At the transition-state theory on r2SCAN+rVV10 level, the reaction C5H14NSi* + H2O → SiMe3(NMe2) + OH* at a full inhibitor layer of (dimethylamino)trimethylsilane (bound by SiMe3(NMe2) → SiC5H14N* + ½ H2; 2.0 per nm²) on clean Mo(110) surface (1.54 nm² cell, gas at 10 Pa) (remark: this method missed its lab check on layers' densities and losses; includes a rearrangement of the surface; the loss may only thin the layer) shows a log10 of the net rate per site in s⁻¹, ignoring competing reactions (150 °C) of 0.1, a log10 of the net rate per site in s⁻¹, ignoring competing reactions (250 °C) of 0.3, a log10 of the net rate per site in s⁻¹, ignoring competing reactions (350 °C) of 0.6 and a log10 of the net rate per site in s⁻¹, ignoring competing reactions (450 °C) of 0.7.
According to transition-state theory on optB88-vdW//r2SCAN+rVV10, the reaction Hf(OiPr)4 → C12H27HfO4* + H* (by C-H scission; Hf(OiPr)4 = tetraisopropoxohafnium) at a full inhibitor layer of (dimethylamino)trimethylsilane (bound by SiMe3(NMe2) → SiC5H14N* + ½ H2; 1.9 per nm²), less one molecule per cell, on clean Ru(0001) surface (1.57 nm² cell, gas at 10 Pa) (remark: not checked against measurements; assumes that the H is carried off; with estimated vibrations) has a log10 of the net rate per site in s⁻¹, ignoring competing reactions (150 °C) of 3.1, a log10 of the net rate per site in s⁻¹, ignoring competing reactions (250 °C) of 4.0 and a log10 of the net rate per site in s⁻¹, ignoring competing reactions (350 °C) of 4.0.
According to transition-state theory on optB88-vdW//r2SCAN+rVV10, the reaction O-H* + RuO4 → O-RuO3(OH)* on amorphous SiO2 dried to 1.4 free OH per nm², with strained Si atoms exposed (1.45 nm² cell, gas at 10 Pa) (remark: r2SCAN+rVV10 missed its lab check on sticking probabilities; one patch of a glass that a learned potential made; the product can fall back, so it assumes a further step that takes 1 s; the slab has a lower form; with estimated vibrations) has a log10 of the net rate per site in s⁻¹, ignoring competing reactions (150 °C) of -18.3, a log10 of the net rate per site in s⁻¹, ignoring competing reactions (250 °C) of -17.3, a log10 of the net rate per site in s⁻¹, ignoring competing reactions (350 °C) of -16.6 and a log10 of the net rate per site in s⁻¹, ignoring competing reactions (450 °C) of -16.1.
According to transition-state theory on HSE06-D3(BJ)//r2SCAN+rVV10, the reaction N-H* + RuCp2 → N-Ru(C5H5)* + CpH (RuCp2 = bis(cyclopentadienyl)ruthenium) on β-Si3N4(0001) surface terminated with 6.0 OH nm⁻² and 6.0 NH nm⁻² (1.50 nm² cell, gas at 10 Pa) (remark: r2SCAN+rVV10 missed its lab check on sticking probabilities; a higher saddle may lie on the way; a lower path may exist; a structure isn't fully relaxed; the slab has a lower form; with estimated vibrations) has a log10 of the net rate per site in s⁻¹, ignoring competing reactions (150 °C) of -26.2, a log10 of the net rate per site in s⁻¹, ignoring competing reactions (250 °C) of -21.2, a log10 of the net rate per site in s⁻¹, ignoring competing reactions (350 °C) of -17.8 and a log10 of the net rate per site in s⁻¹, ignoring competing reactions (450 °C) of -15.4.
According to transition-state theory on optB88-vdW//r2SCAN+rVV10, the reaction Hf(NEtMe)4 → Hf(NEtMe)3* + NEtMe* (Hf(NEtMe)4 = tetrakis(ethylmethylamido)hafnium) on clean Cu(100) surface (1.01 nm² cell, gas at 10 Pa) (remark: r2SCAN+rVV10 missed its lab check on sticking probabilities; crowded by its periodic images; the product can fall back, so it assumes a further step that takes 1 s) has a log10 of the net rate per site in s⁻¹, ignoring competing reactions (150 °C) of 3.9, a log10 of the net rate per site in s⁻¹, ignoring competing reactions (250 °C) of 2.0, a log10 of the net rate per site in s⁻¹, ignoring competing reactions (350 °C) of -1.1 and a log10 of the net rate per site in s⁻¹, ignoring competing reactions (450 °C) of -3.4.
At the transition-state theory on optB88-vdW//r2SCAN+rVV10 level, the reaction O-[C4H12NSi]* + MoCl5 → O-MoCl4* + [C4H12NSi]Cl at a full inhibitor layer of bis(dimethylamino)dimethylsilane (bound by SiMe2(NMe2)2 + H* → SiC4H12N* + C2H7N; 1.7 per nm²) on a-HfO2 slab with 6.7 surface OH per nm² (1.19 nm² cell, gas at 10 Pa) (remark: not checked against measurements; an unconfirmed saddle; one patch of a glass that a learned potential made; other bonds change too; with estimated vibrations) shows a log10 of the net rate per site in s⁻¹, ignoring competing reactions (250 °C) of 0.0, a log10 of the net rate per site in s⁻¹, ignoring competing reactions (400 °C) of -0.4 and a log10 of the net rate per site in s⁻¹, ignoring competing reactions (550 °C) of -0.5.
According to transition-state theory on optB88-vdW//r2SCAN+rVV10, the reaction Ru(EtCp)2 → C14H17Ru* + H* (by C-H scission; Ru(EtCp)2 = bis(ethylcyclopentadienyl)ruthenium) at a full inhibitor layer of acetic acid (bound by AcOH → C2H3O2* + ½ H2; 6.8 per nm²) on clean Co(0001) surface (1.47 nm² cell, gas at 10 Pa) (remark: not checked against measurements; an unconfirmed saddle; assumes that the H is carried off; the inhibitors move aside, over an unknown barrier; with estimated vibrations) has a log10 of the net rate per site in s⁻¹, ignoring competing reactions (150 °C) of -16.0, a log10 of the net rate per site in s⁻¹, ignoring competing reactions (250 °C) of -13.2 and a log10 of the net rate per site in s⁻¹, ignoring competing reactions (350 °C) of -11.2.
At the transition-state theory on HSE06-D3(BJ)//r2SCAN+rVV10 level, the reaction O-[C2H5]* + MoCl5 → O-MoCl4* + [C2H5]Cl at a full inhibitor layer of iodoethane (bound by EtI + H* → C2H5* + HI; 4.5 per nm²), less one molecule per cell, on a-Al2O3 slab with 7.2 surface OH per nm² (1.11 nm² cell, gas at 10 Pa) (remark: not checked against measurements; one patch of a glass that a learned potential made; the slab has a lower form; with estimated vibrations) shows a log10 of the net rate per site in s⁻¹, ignoring competing reactions (250 °C) of -4.9, a log10 of the net rate per site in s⁻¹, ignoring competing reactions (400 °C) of -4.0 and a log10 of the net rate per site in s⁻¹, ignoring competing reactions (550 °C) of -3.4.